{"compound": "the reaction NH3* + Cl* → NH2* + HCl* on Si-terminated IrSi(011) (axes b < a < c)", "method": "rev-vdW-DF2", "remark": "this method missed its lab check", "activation barrier from the separately adsorbed reactants [eV]": 1.42}
{"compound": "the gas-phase dissociative ionization e⁻ + CHI2 → CHI⁺ + I + 2 e⁻", "method": "r²SCAN-D4//ωB97X-D3(BJ)", "remark": "not checked against measurements", "thermochemical threshold energy at 0 K [eV]": 11.14}
{"compound": "rutile stannic oxide", "system": "Fe_Sn defect, charge 0, spin 2, about D2h symmetry, nucleus: O with 1 Fe at 1.91 Å and 2 Sn at 2.11 to 2.12 Å, 1.91 Å from the atom with the most spin, mean of 4 alike", "method": "PBEsol on HSE06 geometries", "isotropic ¹⁷O hyperfine coupling a [MHz]": -4.81, "axial ¹⁷O hyperfine coupling b (A∥ = a + 2b) [MHz]": 2.18, "quadrupole coupling eQVzz/h of ¹⁷O [MHz]": 6.26, "net spin on the atom (in its Voronoi cell) [electrons]": 0.079}
{"compound": "the reaction WOCl4* + H* → WOCl3* + HCl* on W(110)", "method": "harmonic transition-state theory on RPBE//rev-vdW-DF2", "remark": "the barrier may be far too high, as the path may not begin at the reactant's lowest pose; only an estimate, as no saddle converged", "log10 of the forward rate constant in s⁻¹ (200 °C, per site at unit coverages)": -6.6, "log10 of the forward rate constant in s⁻¹ (300 °C, per site at unit coverages)": -2.8, "log10 of the forward rate constant in s⁻¹ (400 °C, per site at unit coverages)": -0.1, "log10 of the backward rate constant in s⁻¹ (300 °C, per site at unit coverages)": 2.6}
{"compound": "gaseous PhCOOH", "system": "name: benzoic acid", "method": "CCSD(T)//ωB97X-D3(BJ)", "remark": "not checked against measurements", "anion vertical detachment energy [eV]": 0.31}
{"compound": "the C40 VSi2(0001) / 7 F atoms per nm² / C40 VSi2(0001) junction", "system": "listed from the bottom up, close-packed rows parallel", "method": "r²SCAN + Landauer transport", "remark": "this method missed its lab check on sharp joins of pure metals; an idealized interface; its magnetic state is unsure; a lower structure may exist", "specific resistance of one spin channel alone (spin up) [fΩ m²]": 13.6, "specific resistance of one spin channel alone (spin down) [fΩ m²]": 16.8}
{"compound": "HfO2:Ce (6.25 cat%) in the monoclinic P21/c phase", "system": "ε_xx = ε_yy = -2% referred to the polar phase's (111) plane, this phase's own lowest-energy orientation, one SQS realization, Hf30Ce2O64", "method": "HSE06 on r²SCAN+rVV10 geometries", "remark": "not checked against measurements; the monoclinic phase is strongly distorted", "energy relative to the polar Pca21 film [meV per formula unit]": -17.1}
{"compound": "bare Pt(111) versus amorphous SiO2 with 4.1 OH per nm²", "system": "initial uptake of bis(cyclopentadienyl)dimethylhafnium with no inhibitor, precursor at 10 Pa", "method": "transition-state theory on rev-vdW-DF2//r²SCAN+rVV10 (no better than guessing on published processes)", "remark": "this method missed its lab check on sticking probabilities; first steps on ideal surfaces, not a film's selectivity; one patch of a glass that a learned potential made; the slab has a lower form; this approach missed its lab check on selectivity; uptake on Pt(111) may be too high", "log10 of the uptake rate on Pt(111) over that on SiO2 (150 °C)": 0.0, "log10 of the uptake rate on Pt(111) over that on SiO2 (250 °C)": 0.1, "log10 of the uptake rate on Pt(111) over that on SiO2 (350 °C)": 0.4}